DFT results

ωB97X-D3(BJ) gives gaseous RuCp⁻ (quintet, anion of: (cyclopentadienyl)ruthenium) (remark: a ground state's spin is unsure) a Ru Hirshfeld charge of -0.36 e, a Hirshfeld charge on the Cp ligand of -0.64 e, an unpaired spin population on ruthenium from Hirshfeld analysis of 3.64 and a Hirshfeld ρ$_{spin}$(Cp) of 0.36.

PBEsol on HSE06 geometries gives $\mathrm{V_{Si}}$-$\mathrm{C_{Si}}$ in diamond cubic silicon (-1 charge state, S = 1/2, symmetry close to Cs) a total carbon spin population of 0.04 electrons and a total silicon spin population of 0.96 electrons.